gallium nitride, pair made of B on the Ga site and Fe on the Ga site (BGa–FeGa), charge -1, spin 2, about C1 symmetry, nucleus: N with 3 Ga at 1.91 Å and 1 Fe at 2.06 Å, 2.06 Å from the atom with the most spin by DD-PBE0 on HSE06 geometries => a_iso(¹⁴N) 3.30 MHz, axial part b of the ¹⁴N hyperfine interaction (A∥ = a_iso + 2b) 0.62 MHz, e²Qq/h (¹⁴N) -1.33 MHz, net unpaired spin inside the atomic Voronoi polyhedron 0.064 electrons
aluminum nitride, pair made of Mg on the Al site and Mg on the Al site (MgAl–MgAl), charge -1, spin 1/2, about Cs symmetry, nucleus: N with 4 Al at 1.88 to 1.90 Å, 2.94 Å from the atom with the most spin, mean of 2 alike by DD-PBE0 on HSE06 geometries => a_iso(¹⁴N) 1.28 MHz, axial part b of the ¹⁴N hyperfine interaction (A∥ = a_iso + 2b) 1.59 MHz, e²Qq/h (¹⁴N) 0.12 MHz, net unpaired spin inside the atomic Voronoi polyhedron 0.026 electrons
BN (space group F-43m), interstitial H next to interstitial H, charge +1, spin 1/2, about C3v symmetry, nucleus: N with 4 B at 1.51 to 1.57 Å, 3.07 Å from the atom with the most spin, mean of 3 alike by HSE06 (remark: this charge is never the stable one) => a_iso(¹⁴N) 6.71 MHz, axial part b of the ¹⁴N hyperfine interaction (A∥ = a_iso + 2b) 0.84 MHz, net unpaired spin inside the atomic Voronoi polyhedron 0.013 electrons, atomic s spin population ρ_s (PAW sphere) 0.002 electrons, N_p↑ − N_p↓ in the atom's PAW sphere 0.009 electrons
beta-silicon nitride (space group P6₃/m), Ir interstitial defect (Irᵢ), charge -2, spin 1/2, about C3h symmetry, nucleus: N with 3 Si at 1.71 to 1.78 Å, 2.98 Å from the atom with the most spin, mean of 6 alike by PBEsol on HSE06 geometries (remark: this charge is never the stable one) => a_iso(¹⁴N) 4.77 MHz, axial part b of the ¹⁴N hyperfine interaction (A∥ = a_iso + 2b) 1.71 MHz, e²Qq/h (¹⁴N) -1.98 MHz, net unpaired spin inside the atomic Voronoi polyhedron 0.036 electrons